ordered Hf0.5Zr0.5B2 (space group P6/mmm, hexagonal), (11-20) surface, 4.7 Å film
functional: DFT (r2SCAN)
mean distance to the nearest neighbour: 2.005 Å
distance between the film's outermost nuclei: 3.311 Å
shortest distance between two atoms: 1.732 Å

MnCu2Ga (space group Fm-3m, cubic), (110) surface, 6.2 Å film
functional: DFT (PBEsol)
mean distance to the nearest neighbour: 2.522 Å
distance between the film's outermost nuclei: 4.249 Å
shortest distance between two atoms: 2.516 Å

YSc2Pd4In (space group R-3m, rhombohedral), (10-10) surface, 4.0 Å film
functional: DFT (r2SCAN)
mean distance to the nearest neighbour: 2.655 Å
distance between the film's outermost nuclei: 3.523 Å
shortest distance between two atoms: 2.470 Å

Ge2Te3 (space group R-3m, rhombohedral), (11-20) surface, 6.1 Å film
functional: DFT (PBEsol)
mean distance to the nearest neighbour: 2.704 Å
distance between the film's outermost nuclei: 4.176 Å
shortest distance between two atoms: 2.613 Å

NbZnGa (space group P4/nmm), (001) surface, 13.6 Å film
functional: DFT (r2SCAN)
mean distance to the nearest neighbour: 2.599 Å
distance between the film's outermost nuclei: 11.80 Å
shortest distance between two atoms: 2.572 Å

Ti2As, thin (001)-oriented layer, about 14 Å thick, with Zr for the outermost Ti
functional: DFT (PBEsol)
mean distance to the nearest neighbour: 2.606 Å
height between the outermost atoms: 12.23 Å
distance from a replaced site to the nearest atom of the rest of the film: 2.655 Å

Ti4NiBi2 (space group I4/mcm), (100) surface, 10.5 Å film
functional: DFT (r2SCAN)
mean distance to the nearest neighbour: 2.604 Å
distance between the film's outermost nuclei: 9.111 Å
shortest distance between two atoms: 2.389 Å

BeCd3S4 (space group I-42m, tetragonal), (100) surface, 5.6 Å film
functional: hybrid DFT (HSE06)
mean distance to the nearest neighbour: 2.218 Å
distance between the film's outermost nuclei: 5.357 Å
shortest distance between two atoms: 2.021 Å

Ta2MoN3 (space group P-6m2, hexagonal), (11-20) surface, 7.3 Å film
functional: DFT (r2SCAN)
mean distance to the nearest neighbour: 2.121 Å
distance between the film's outermost nuclei: 5.692 Å
shortest distance between two atoms: 2.046 Å

Au8AgZn6 (space group R-3, rhombohedral), (0001) surface, 10.6 Å film
functional: DFT (r2SCAN)
mean distance to the nearest neighbour: 2.614 Å
distance between the film's outermost nuclei: 8.483 Å
shortest distance between two atoms: 2.581 Å

InMnF3 (space group Ama2, orthorhombic), (100) surface, 6.1 Å film
functional: hybrid DFT (HSE06)
remark: not the ground state
mean distance to the nearest neighbour: 2.051 Å
distance between the film's outermost nuclei: 4.675 Å
shortest distance between two atoms: 1.936 Å

BaZnAl3 (space group I-4m2, tetragonal), (100) surface, 6.7 Å film
functional: DFT (r2SCAN)
mean distance to the nearest neighbour: 2.818 Å
distance between the film's outermost nuclei: 4.849 Å
shortest distance between two atoms: 2.622 Å

NbVO5 (space group P21/m, monoclinic), (010) surface, 9.2 Å film
functional: hybrid DFT (HSE06)
mean distance to the nearest neighbour: 1.737 Å
distance between the film's outermost nuclei: 8.382 Å
shortest distance between two atoms: 1.554 Å

Hf2Co2Zn, thin (010)-oriented layer, about 10 Å thick (on the ordered crystal's own axes), with Ni for the outermost Co
functional: DFT (PBEsol)
mean distance to the nearest neighbour: 2.406 Å
height between the outermost atoms: 9.727 Å
distance from a replaced site to the nearest atom of the rest of the film: 2.212 Å

YPd2Ge2 (space group I4/mmm), (100) surface, 4.2 Å film
functional: DFT (r2SCAN)
mean distance to the nearest neighbour: 2.537 Å
distance between the film's outermost nuclei: 2.715 Å
shortest distance between two atoms: 2.464 Å

LaRuSi2 (space group P21/m, monoclinic), (010) surface, 6.1 Å film
functional: DFT (r2SCAN)
mean distance to the nearest neighbour: 2.566 Å
distance between the film's outermost nuclei: 4.182 Å
shortest distance between two atoms: 2.312 Å